First-principles data

Crystal & Symmetry & Functional & non-f band gap (PBEsol, valence from the Hubbard-I limit) [eV] \\
\hline
YbRhIn$_4$ & Pmma & PBEsol & 0.0 \\
YbNiH$_3$ & Pm-3m & PBEsol & 0.0 \\